Within MACE-MPA-0 (machine-learned potential), Pt2Mg4YSr (Amm2) is found to have a volume of 23.3 Å^3/atom.